compound, symmetry, theory, result
NbO2I, P21/m, r²SCAN+rVV10, min. optical phonon freq. 50 1/cm; highest zone-centre vibrational frequency including the LO shift 849 1/cm; total width of the hyperbolic bands 435 1/cm; lowest IR-active phonon frequency 78 1/cm
BN, F4̄3m, r²SCAN+D4, min. optical phonon freq. 1051 1/cm; highest zone-centre vibrational frequency including the LO shift 1309 1/cm; total width of the hyperbolic bands 0 1/cm
BeBrCl, Cmc2₁, r²SCAN+rVV10, min. optical phonon freq. 75 1/cm; highest zone-centre vibrational frequency including the LO shift 671 1/cm; total width of the hyperbolic bands 251 1/cm; lowest IR-active phonon frequency 384 1/cm
AgI, F-43m, r²SCAN+rVV10, min. optical phonon freq. 104 1/cm; highest zone-centre vibrational frequency including the LO shift 120 1/cm; vibrational frequency of silver moving in phase with its own copies 80 1/cm
PdPtSn₂Se₂, P2₁, r²SCAN+rVV10, min. optical phonon freq. 79 1/cm; highest zone-centre vibrational frequency including the LO shift 221 1/cm
SnO2, C2/m, r²SCAN+rVV10, min. optical phonon freq. 107 1/cm; highest zone-centre vibrational frequency including the LO shift 772 1/cm; total width of the hyperbolic bands 433 1/cm
Li₂ZrCl₆, P3̄1m, r²SCAN+rVV10, min. optical phonon freq. 95 1/cm; highest zone-centre vibrational frequency including the LO shift 372 1/cm; total width of the hyperbolic bands 58 1/cm; lowest IR-active phonon frequency 113 1/cm
TlLaBrCl3, Pmc21, r²SCAN+rVV10, min. optical phonon freq. 29 1/cm; frequency of the highest phonon mode 256 1/cm
BeGe₂F₆, C2, r²SCAN+rVV10, min. optical phonon freq. 69 1/cm; highest zone-centre vibrational frequency including the LO shift 891 1/cm; total width of the hyperbolic bands 377 1/cm
SrPd₉As₂P₃, P6₃/mmc, r²SCAN, min. optical phonon freq. 33 1/cm; maximum zone-center phonon frequency without the nonanalytic correction 423 1/cm; vibrational frequency of strontium moving in phase with its own copies 39 1/cm
Ti₄NiH₅, Cmc2₁, r²SCAN, min. optical phonon freq. 35 1/cm; maximum zone-center phonon frequency without the nonanalytic correction 1419 1/cm; vibrational frequency of hydrogen moving in phase with its own copies 1267 1/cm
TaO₂(ClO₂), Pm, r²SCAN+rVV10, min. optical phonon freq. -19 1/cm; highest zone-centre vibrational frequency including the LO shift 948 1/cm